Sr2BiTaO6 (Pmm2, no. 25) | LDA | V/N: 16 Å^3/atom